Compound	Case	Theory	Shortest Ti-W distance from the solute [Å]	Bader charge of the Ti solute [e]	Hirshfeld magnetic moment of the Ti solute [μB]	Voronoi volume of the Ti solute [Å³]
Ti segregant at the Σ3 (112)[1-10] STGB in bcc W	most favorable segregation site, 1 solute per 0.74 nm²	DFT (r2SCAN)	2.76	1.30	0.00	16.6